Simulation summary

WSe2 (P63/mmc); a model fitted to full electron-phonon transport (PBEsol, on bands fitted to HSE06's, with spin-orbit coupling); optimal orientation-averaged n-type S²σ from a model fitted to full e-ph matrix elements: 47 μW/(cm K²)
AsBa2Cs2O12RbW2 (P-1); r2SCAN0; net magnetization: 0.0 μ_B/atom